Formula, Symmetry, Functional, Remark, Magnetic moment [μB/atom]
Na1 Ni1 O2, "C2/m, No. 12", r2SCAN+U, the magnetic order is undecided, 0.1
Ag4 O5 W1, "I-4, No. 82", r2SCAN+U, -, 0.0
Ag1 O2 Y1, "P21/c, No. 14", r2SCAN, -, 0.0
Pt2 Se4 Th1, "Cc, No. 9", r2SCAN+rVV10, -, 0.0
Os1 Si2, "Cmce, No. 64", r2SCAN, -, 0.0
La2 O1 Si1, "P4/nmm, No. 129", r2SCAN, -, 0.0
Ca1 Dy1 N2 Nb1 O4 Ti1, "P21, No. 4", MS2, 4f moments left out, 0.0
Mg1 Pd1, "P4/mmm, No. 123", r2SCAN, -, 0.0
Fe1 K1 O1 S1, "Cmcm, No. 63", r2SCAN, -, 0.0
Cl4 H2 Zn3, "Fdd2, No. 43", HSE06, -, 0.0
Ca2 Li1 Mg1 N2, "R3m, No. 160", r2SCAN, -, 0.0
ScRu2Sb, Fm-3m, r2SCAN, -, 0.0